First-principles data

Within r²SCAN, Rb2AuH5 in I4mm (on the lattice of Cs2AuH5) (remark: without LO-TO splitting) is found to have a top zone-centre optical mode of 2058 cm^-1.

Within HISS, PNO2F6 in C2/m is found to have a theoretical Eg of 6.89 eV.